AuAg4Pd5 in P4/mmm, tetragonal by r2SCAN -> CIELAB lightness L* 79, CIELAB a* 1, b* 6, CIELAB chroma 6